Simulation summary

1. one F atom on free-standing graphene with a six-atom hole (one ring) whose 6 rim atoms each carry one F: RPBE-D3(0) on r2SCAN+rVV10 geometries (remark: r2SCAN+rVV10 missed the one such barrier measured; changing places with one of the sheet's atoms may be far easier; changing places with one of the sheet's atoms is probably far easier; partly strain, at r2SCAN+rVV10's lattice constant) energy relative to the free atom (at the transition state for passing through) 0.15 eV, energy relative to ½ F2 (at the transition state for passing through) 1.12 eV, energy relative to an adatom on the pristine sheet (at the transition state for passing through) 1.68 eV
2. one Cl atom on free-standing graphene with a divacancy whose 4 rim atoms are replaced by N and O in turn: rev-vdW-DF2 on r2SCAN+rVV10 geometries (remark: r2SCAN+rVV10 missed the one such barrier measured; bonds of the sheet break open; partly strain, at r2SCAN+rVV10's lattice constant) energy relative to the free atom (at the transition state for passing through) 1.05 eV, energy relative to ½ Cl2 (at the transition state for passing through) 2.46 eV, energy relative to an adatom on the pristine sheet (at the transition state for passing through) 2.11 eV